Calculated properties

| Formula | Space group | Theory | Reflectance (450 nm) [%] | Reflectance (550 nm) [%] | Reflectance (633 nm) [%] | Reflectance (650 nm) [%] |
|---|---|---|---|---|---|---|
| Ti5AlSb3 | P63/mcm | DFT-r2SCAN | 42 | 48 | 52 | 53 |
| BBa2PPt6 | R-3m | DFT-r2SCAN | 47 | 52 | 54 | 54 |
| FeCo5 intermetallic | Cmmm | DFT-r2SCAN | 55 | 63 | 63 | 64 |
| NaDyPd6O8 (sodium dysprosium palladium oxide) | Pm-3 | DFT-r2SCAN | 34 | 30 | 46 | 46 |
| Zr6C5 (zirconium carbide) | C2/c | DFT-r2SCAN | 44 | 44 | 42 | 42 |
| Ti2NbFe3 intermetallic | P4/mmm | DFT-r2SCAN | 49 | 50 | 52 | 53 |
| Pd4CuAgAu2 | P4/mmm | DFT-r2SCAN | 51 | 58 | 62 | 62 |
| Y6SnS4 (yttrium tin sulfide) | Cmcm | DFT-r2SCAN | 39 | 40 | 51 | 54 |
| TaMo6 intermetallic | I4/mmm | DFT-r2SCAN | 58 | 59 | 62 | 62 |
| Ag3FO | C2/m | DFT-r2SCAN | 27 | 25 | 26 | 27 |
| Sr2Pd6GaSn intermetallic | C2/m | DFT-r2SCAN | 57 | 52 | 49 | 49 |
| Cu3Sb2 (copper antimonide) | Ibam | DFT-r2SCAN | 55 | 61 | 70 | 71 |
| L21 Ag2ErIn | - | DFT-r2SCAN | 52 | 62 | 56 | 56 |
| SSe2Ta | Cmcm | r2SCAN+rVV10 | 33 | 29 | 31 | 32 |
| Mg2AlB6 (magnesium aluminum boride) | Pbam | DFT-r2SCAN | 29 | 60 | 60 | 59 |
| Zr5Rh6Zn intermetallic | Immm | DFT-r2SCAN | 42 | 40 | 42 | 44 |
| HfTa3Mn4 | P4/mmm | DFT-r2SCAN | 59 | 57 | 57 | 56 |
| Cu4Au3Al4 intermetallic | I4/mmm | DFT-r2SCAN | 58 | 60 | 67 | 69 |
| HfCu4In intermetallic | F-43m | DFT-r2SCAN | 62 | 72 | 72 | 71 |
| Mg3Ru intermetallic | Pmmn | DFT-r2SCAN | 48 | 56 | 57 | 57 |
| V3Co intermetallic | Pm-3n | DFT-r2SCAN | 64 | 73 | 70 | 70 |
| NbV2Pt | P42/mmc | DFT-r2SCAN | 62 | 64 | 64 | 65 |
| CPZr3 | Cmcm | DFT-r2SCAN | 44 | 48 | 51 | 51 |
| Y2Ni3RhGa4 intermetallic | P-4m2 | DFT-r2SCAN | 52 | 56 | 60 | 60 |
| CaIr2In9 intermetallic | P6/mmm | DFT-r2SCAN | 62 | 63 | 63 | 63 |
| CrSb2F | I4/mmm | DFT-r2SCAN | 56 | 58 | 59 | 59 |
| ScCo4Al intermetallic | F-43m | DFT-r2SCAN | 56 | 55 | 62 | 62 |
| Sc3Ru2RhGa3 intermetallic | P-62m | DFT-r2SCAN | 52 | 49 | 48 | 50 |
| ThAsTe | P4/nmm | r2SCAN+rVV10 | 39 | 32 | 30 | 29 |
| V2Ni9Pt intermetallic | P4/mmm | DFT-r2SCAN | 70 | 71 | 70 | 70 |
| Ca3Pt2Au | Cmmm | DFT-r2SCAN | 57 | 70 | 74 | 74 |
| ZrCuAuIn intermetallic | F-43m | DFT-r2SCAN | 48 | 48 | 45 | 47 |